DFT results

crystal  space group  functional  remark  maximum zone-center phonon frequency (no LO-TO splitting) [cm^-1]
monoclinic Ba2ZnO2Br2  C2/m  MACE-MPA-0 (machine-learned potential)  without LO-TO splitting  670